Computed values

Calculations on MgYZn₂Ga (I-4m2, #119) with GGA-PBEsol yield an elastic stiffness constant C33 of 113.5 GPa, an elastic stiffness constant C44 of 46.60 GPa, a polycrystalline Poisson's ratio ν (Hill average) of 0.276, a polycrystalline longitudinal sound velocity of 4.738 km/s, a transverse elastic wave velocity in the polycrystal of 2.636 km/s and a ΘD (elastic) of 329.0 K.
With HISS, we obtain for double half-Heusler Ti₂Ni₂InSb an elastic stiffness constant C33 of 250.9 GPa, an elastic stiffness constant C44 of 74.58 GPa, a polycrystalline Poisson's ratio ν (Hill average) of 0.277, a polycrystalline longitudinal sound velocity of 5.794 km/s, a transverse elastic wave velocity in the polycrystal of 3.219 km/s and a ΘD (elastic) of 417.2 K.
With HSE06, we obtain for MgY₂ScAs (P4/mmm, #123) an elastic stiffness constant C33 of 137.3 GPa, an elastic stiffness constant C44 of 26.70 GPa, a polycrystalline Poisson's ratio ν (Hill average) of 0.236, a polycrystalline longitudinal sound velocity of 5.434 km/s, a transverse elastic wave velocity in the polycrystal of 3.196 km/s and a ΘD (elastic) of 339.9 K.
With HSE06, we obtain for CaPd₂AgZn₂ (P-3m1, #164) an elastic stiffness constant C33 of 67.43 GPa, an elastic stiffness constant C44 of 22.88 GPa, a polycrystalline Poisson's ratio ν (Hill average) of 0.340, a polycrystalline longitudinal sound velocity of 3.670 km/s, a transverse elastic wave velocity in the polycrystal of 1.807 km/s and a ΘD (elastic) of 228.0 K.
Calculations on SrHfCu₄Al₂ (P-6m2, #187) with GGA-PBEsol yield an elastic stiffness constant C33 of 94.24 GPa, an elastic stiffness constant C44 of 32.31 GPa, a polycrystalline Poisson's ratio ν (Hill average) of 0.267, a polycrystalline longitudinal sound velocity of 4.437 km/s, a transverse elastic wave velocity in the polycrystal of 2.502 km/s and a ΘD (elastic) of 320.5 K.
With GGA-PBEsol, we obtain for NbAu₃ (P6₃/mmc, #194) an elastic stiffness constant C33 of 342.5 GPa, an elastic stiffness constant C44 of 65.89 GPa, a polycrystalline Poisson's ratio ν (Hill average) of 0.374, a polycrystalline longitudinal sound velocity of 3.929 km/s, a transverse elastic wave velocity in the polycrystal of 1.762 km/s and a ΘD (elastic) of 229.4 K.
With GGA-PBEsol, we obtain for CsRb2TlCl6 (R3) an elastic stiffness constant C33 of 14.39 GPa, an elastic stiffness constant C44 of 6.32 GPa, a polycrystalline Poisson's ratio ν (Hill average) of 0.357, a polycrystalline longitudinal sound velocity of 2.508 km/s, a transverse elastic wave velocity in the polycrystal of 1.183 km/s and a ΘD (elastic) of 119.5 K.
With GGA-PBEsol, we obtain for Na2CdGeS4 (I-42m) an elastic stiffness constant C33 of 106.3 GPa, an elastic stiffness constant C44 of 7.97 GPa, a maximum zone-centre vibrational frequency of the computational cell of 382.7 cm-1, a polycrystalline Poisson's ratio ν (Hill average) of 0.321, a polycrystalline longitudinal sound velocity of 3.767 km/s and a transverse elastic wave velocity in the polycrystal of 1.935 km/s.